DFT results

Q: What does a collision-limit estimate on CCSD(T)//PBE0-D3(BJ) give for the gas-phase reaction Bi(NMe2)2 → Bi(NMe2) + NMe2 (remark: not checked against measurements; a ground state's spin is unsure)?
A: The log10 of the upper-bound first-order rate constant (s⁻¹) in the high-pressure limit at 200 °C is 4.2, the log10 of the upper-bound first-order rate constant (s⁻¹) in the high-pressure limit at 300 °C is 6.8 and the log10 of the upper-bound first-order rate constant (s⁻¹) in the high-pressure limit at 400 °C is 8.7.